compound; system; functional; remark; result
F interstitial in low-density amorphous InGaZnO4 (4.75 g/cm³); at a site where it rests at charge -1 as a fluoride ion, with F bonded to In at 2.26 Å, In at 2.28 Å, Fermi level at the conduction band minimum, against ½F2; DD-PBE0; "a learned potential made the glass; not checked against measurements; one site in one model"; formation energy (charge -1) -4.16 eV
Al(EtCp)Cl adsorbed on Al-terminated RuAl(100); -; RPBE//rev-vdW-DF2; the same calculation in rev-vdW-DF2 missed its lab check; formation energy (against Al(s), CH4(g), HCl(g) and H2(g)) 6.75 eV
Ta(CH3O)2(NH3) on N-terminated ε-TaN(10-11); -; r²SCAN+rVV10//rev-vdW-DF2; the same calculation in rev-vdW-DF2 missed its lab check; formation energy (against Ta(s), CH4(g), H2O(g), NH3(g) and H2(g)) -2.39 eV
Ta(CH3C(CH2)(CH3)N) adsorbed on Si-terminated TaSi2(10-12); -; RPBE//rev-vdW-DF2; the same calculation in rev-vdW-DF2 missed its lab check; formation energy (against Ta(s), CH4(g), NH3(g) and H2(g)) 3.61 eV